Calculated properties

AgCuO$_{2}$ (space group I4$_{1}$/a, #88) (temperature: 600, bands: hse06, carriers: holes, doping: 19) was studied in strained cells' levels (r2SCAN, without spin-orbit coupling), where its holes' deformation potential equals 3.5 eV.

Within strained cells' levels (r2SCAN, without spin-orbit coupling), HgIn$_{2}$Te$_{4}$ (space group P$\bar{4}$2c, #112) (temperature: 600, bands: hse06, carriers: holes, doping: 19) is found to have a holes' deformation potential of 1.5 eV.

Within strained cells' levels (r2SCAN, without spin-orbit coupling), Sn2Sb2Se5 (space group P-3m1) (temperature: 900, bands: hse06, carriers: holes, doping: 19) is found to have a holes' deformation potential of 2.9 eV.

Cu$_{2}$HgSiTe$_{4}$ (space group Pmn2$_{1}$, #31) was studied in strained cells' levels (r2SCAN, without spin-orbit coupling), where its holes' deformation potential equals 2.5 eV.

ordered In$_{0.875}$Ga$_{0.125}$P (space group F$\bar{4}$3m, #216) was studied in strained cells' levels (r2SCAN, without spin-orbit coupling), where its holes' deformation potential equals 1.9 eV.

Ba$_{4}$BiNSe (space group I4mm, #107) (temperature: 600, bands: hse06, carriers: holes, doping: 19) was studied in strained cells' levels (r2SCAN, without spin-orbit coupling), where its holes' deformation potential equals 1.3 eV.

Within strained cells' levels (r2SCAN, without spin-orbit coupling), CuAsTe$_{2}$ (space group Pnma, #62) (temperature: 600, bands: hse06, carriers: holes, doping: 19) is found to have a holes' deformation potential of 1.6 eV.